Calculations on O vacancy in Y4Al2O9 (P21/c) (site 4e at 0.32 0.72 0.38) with HSE (remark: further charges may be stable) yield a transition level ε(0/+2) measured from the VBM of 3.85 eV and a transition level ε(0/+2) measured down from the CBM of 2.28 eV.
Calculations on Cl vacancy in Cs2GeCl6 (Fm-3m) with r2SCAN+rVV10 with HSE06 band edges yield an unpaired electron count at charge +1 of 0.00, an unpaired electron count at charge 0 of 1 and an unpaired electron count at charge -1 of 0.00.